When α-Pt<sub>2</sub>Si ([110], [001] shear strain component = +3.6%) is calculated with optB88-vdW, the wavenumber of the lowest-lying optical phonon at the Brillouin zone centre (negative if imaginary) is 118.8 cm-1. When GeSb<sub>2</sub>Se<sub>4</sub> (R-3m, No. 166) (1.5 GPa) is calculated with HSE06, the theoretical minimum direct energy gap is 0.215 eV. When Hf<sub>3</sub>TaO (Pm-3m, No. 221) (+3% [110] uniaxial strain) is calculated with OFR2, the electronic density of states near the Fermi level (within about 0.2 eV) is 0.503 states/eV per atom, the strain energy is 9.983 meV per atom and the uniaxial stress σ (positive in tension) is 6.281 GPa. When LaCaNi<sub>4</sub>In<sub>2</sub> (P-6m2, No. 187) is calculated with PBEsol, the volume is 19.2 Å³ per atom. We ran HSE06 on VPdNi<sub>2</sub>Ge<sub>2</sub> (P4mm, No. 99) (15 GPa) (remark: without LO-TO splitting) and found that its highest phonon wavenumber at q = 0 (without LO–TO splitting) is 342 cm-1. We ran SCAN on MgCrO<sub>4</sub> (Cmcm, No. 63) and found that its theoretical minimum direct energy gap is 2.593 eV. When Hg<sub>3</sub>Zn<sub>5</sub>S<sub>5</sub>Se<sub>3</sub> (P3m1, No. 156) is calculated with PBEsol, the wavenumber of the lowest-lying optical phonon at the Brillouin zone centre (negative if imaginary) is 13.47 cm-1. We ran PET-OMat-S+D3(BJ) (machine-learned potential) on TlCl<sub>2</sub>Br (Cm, No. 8) and found that its formation energy from the elements is -0.90 eV per atom. When Sn<sub>2</sub>HfS<sub>3</sub>Se<sub>3</sub> (P3m1, No. 156) is calculated with r2SCAN+D3(BJ)-ATM (remark: without LO-TO splitting), the highest phonon wavenumber at q = 0 (without LO–TO splitting) is 333 cm-1. We ran PBEsol on Ir3Zn (P-6m2) (on the lattice of Co3Zn) and found that its wavenumber of the lowest-lying optical phonon at the Brillouin zone centre (negative if imaginary) is 106.6 cm-1. When MoNbNi (Ima2, No. 46) is calculated with PBEsol (remark: without LO-TO splitting), the highest phonon wavenumber at q = 0 (without LO–TO splitting) is 341 cm-1. We ran HSE06 on CuAlTe2 (I-42d) (-0.8% biaxial strain in the (001) plane) and found that its theoretical band gap is 2.27 eV. As measured, unstrained CuAlTe2 (chalcopyrite, I-42d) has a band gap of 2.06 eV (300 K).